First-principles data

crystal	space group	system	method	remark	result
LiZn2AlSe4	I-4	-	DFT (LDA)	-	volume 21.7 Å³ per atom
rhombohedral CoNi3	R-3m	+0.8% biaxial strain in the (0001) plane	MACE-MPA-0 (machine-learned potential)	-	energy relative to the unstrained cell 1.876 meV/atom; mean in-plane stress, positive in tension 3.363 GPa
hexagonal Sc3Pb	P63/mmc	-	DFT-PBEsol	-	elastic constant C33 117.5 GPa; elastic constant C44 43.86 GPa; Poisson's ratio (Hill average) 0.289; longitudinal speed of sound in a polycrystal 4.242 km/s; transverse speed of sound in a polycrystal 2.310 km/s; elastic Debye temperature 270.8 K
Sr2Se3	I41md	-	DFT-PBEsol	without LO-TO splitting	highest zone-center phonon 240 cm⁻¹
orthorhombic Sc2WN4	Fddd	-	PET-MAD-S 1.6+D3(BJ) (machine-learned potential)	-	formation energy -1.41 eV per atom
Mo5WH6	P-62m	-	MACE-MPA-0 (machine-learned potential)	-	transverse speed of sound in a polycrystal 3.333 km/s; elastic Debye temperature 540.3 K
orthorhombic Ra2SrSe3	Immm	-	DFT-PBEsol	-	highest zone-centre vibration of the computed cell 138.6 cm⁻¹
monoclinic ZrPtGe	P21/m	-	DFT-PBEsol	-	mean distance from the Zr site to its 12 nearest neighbours 2.905 Å
trigonal Ti6CN5	P-31m	-	DFT-HSE06	-	volume 9.4 Å³ per atom
tetragonal ordered Cd0.6Hg0.4Se	I-4m2	-1% uniaxial strain along [100]	DFT-r2SCAN	-	volume 29.0 Å³ per atom
hexagonal delafossite YCuO2	-	+1.6% uniaxial strain along [0001]	DFT-PBEsol	-	energy relative to the unstrained cell 2.604 meV/atom; uniaxial stress, positive in tension 3.498 GPa
trigonal TlCdRhCl6	P312	+1% biaxial strain in the (10-10) plane	HISS+SOC	-	calculated smallest direct gap 4.040 eV; energy relative to the unstrained cell 0.543 meV/atom; mean in-plane stress, positive in tension 0.301 GPa